DFT results

Crystal; Symmetry; Method; Theoretical E_gap [eV]
HfCuTlTe₃; P2₁/m, monoclinic; HSE06; 0.70
Ni2Zr3S6; R3; HSE06; 0.67
Mg₂Li₂S₃; P6₃/mmc, hexagonal; HSE06+D3; 4.57
FeZnCu₄Ge₂S₈; Amm2, orthorhombic; HSE06; 1.87